DFT results

formula, system, functional, remark, "vacuum potential energy step change from the unmodified surface, relative to the deep-slab potential [eV]"
initially clean amorphous InGaZnO4 with 1.7 O atoms per nm² each replaced by 2 Br, in-plane supercell area: 1.16 nm2, RPBE//r²SCAN+rVV10, one patch of a glass that a learned potential made, 0.28
"hydroxylated monoclinic HfO2(001) with 7.6×10¹⁴ bridging OH/cm², after adsorbing 3.8×10¹⁴ HCl/cm²", in-plane supercell area: 1.05 nm2, HSE06//r²SCAN+rVV10, -, 1.21
"α-cristobalite SiO2(101) with 4.9 single silanols per nm², after adsorbing 0.6 HCl per nm²", 1.63 nm² cell, rev-vdW-DF2//r²SCAN+rVV10, -, -0.02
"β-Si3N4(0001) terminated by 6.0 OH and 6.0 NH per nm², after substitution of 4.0 OH per nm² by Cl", in-plane supercell area: 1.50 nm2, HSE06//r²SCAN+rVV10, the starting surface has a lower form, -0.16